First-principles data

With SevenNet-l3i5 (machine-learned potential), we obtain for Ga2In2AsP2Sb [P2] (at a pressure of 0.5 GPa) (remark: without LO-TO splitting) a highest phonon wavenumber at q = 0 (without LO–TO splitting) of 314 cm^-1.

Calculations on manganese indium boride (Mn2InB2) [Cmmm] with DFT-PBEsol yield an enthalpy of formation of -0.2 eV atom⁻¹.

With DFT-r2SCAN, we obtain for CuCN2 [Cmcm] (remark: doubtful: the cells may be in different spin or electronic states, so their differences needn't come from the stated change) a maximum phonon frequency at Γ (simulation cell) of 1974 cm^-1.

Calculations on HfZr2GeO8 [I-42m] with PET-OMAD-S (machine-learned potential) yield an atomic volume of 11 Å³/atom.

With DFT-r2SCAN, we obtain for Si3C2Ge [Imm2] an atomic volume of 13 Å³/atom.

With DFT-HSE06, we obtain for CaSb2O6 [C2/m] an enthalpy of formation of -1.8 eV atom⁻¹.

In the lab, TiAl (phase not stated) shows a band gap of 0 eV (metallic, no gap). Calculations on the Ti-Al compound TiAl [Cmcm] with DFT-HSE06 yield a calculated band gap of 0.0 eV.

Calculations on Ti3Ir2Si3 [P-62m] (on the lattice of Ti3Ir2Ge3) with DFT-HSE06 yield a calculated band gap of 0.0 eV.